First-principles data

According to MS1, a neutral vacant platinum site (site 2 of 5) in Pt₁₂Hf₃Sc in P4/mmm (relative to the pure elements, supercell of 32 atoms) (remark: doubtful: it includes the strain energy of another functional's geometry) has an energy of formation of 2.70 eV.